- bare Mo(110) surface versus a methylated amorphous SiO2 surface used to model SiOCH, with 2.8 Si-CH3 and 1.4 OH per nm², initial uptake of MoO2Cl2 after the inhibitor butylphosphonic acid (100 Pa; a full layer wherever it stays), at 10 Pa precursor: transition-state theory on rev-vdW-DF2//r²SCAN+rVV10 (no better than guessing on published processes) (remark: this method missed its lab check on sticking probabilities; first steps on ideal surfaces, not a film's selectivity; one patch of a glass that a learned potential made; the slab may have a lower form; this approach missed its lab check on selectivity; uptake on SiOCH is rough) log10 of the relative uptake rate on Mo(110) versus SiOCH at 250 °C -27.0